First-principles data

With LDA, we obtain for CoNiSi4 (P4/mmm) a density ρ of 5.15 g cm⁻³, a signed distance to the hull of all other phases (positive above) of -23 meV per atom and a density of states at the Fermi energy of 0.18 per eV per atom.

With r²SCAN, we obtain for LaSi2P6 (Cmc2_1) a density ρ of 3.34 g cm⁻³, a signed distance to the hull of all other phases (positive above) of -23 meV per atom and a crystal binding energy relative to isolated atoms of 4.30 eV per atom.

Calculations on Nb48Si16C (P2) (no spin) with r²SCAN yield a density ρ of 7.44 g cm⁻³, a crystal binding energy relative to isolated atoms of 6.47 eV per atom and a density of states at the Fermi energy of 0.639 per eV per atom.

Calculations on monoclinic GeP with r²SCAN yield a density ρ of 3.77 g cm⁻³, a signed distance to the hull of all other phases (positive above) of -13 meV per atom and a crystal binding energy relative to isolated atoms of 3.66 eV per atom. Experiment gives GeP (tetragonal high-pressure phase (distorted NaCl), quenched, I4mm) a density of 4.9 g/cm³ (X-ray density).

Calculations on YScSe3 (Cmcm) with r²SCAN yield a density ρ of 5.20 g cm⁻³, a signed distance to the hull of all other phases (positive above) of 23 meV per atom and a crystal binding energy relative to isolated atoms of 5.21 eV per atom.

Calculations on PdSe2 (Pa-3) with r²SCAN yield a density ρ of 7.24 g cm⁻³, a signed distance to the hull of all other phases (positive above) of 43 meV per atom, a crystal binding energy relative to isolated atoms of 3.33 eV per atom and a density of states at the Fermi energy of 0.60 per eV per atom. Experimentally, PdSe2 (distorted pyrite-type orthorhombic, Pbca) has a density of 6.77 g/cm³.

Calculations on Ca2Pt7GaP3 (I-4m2) with r²SCAN yield a density ρ of 12.27 g cm⁻³, a signed distance to the hull of all other phases (positive above) of -2 meV per atom, a crystal binding energy relative to isolated atoms of 5.31 eV per atom and a density of states at the Fermi energy of 0.31 per eV per atom.

With r2SCAN+rVV10, we obtain for calcite LuBO3 a density ρ of 6.96 g cm⁻³ and a crystal binding energy relative to isolated atoms of 7.25 eV per atom. Measurements on LuBO3 (phase not stated) find a density of 6.9 g/cm³.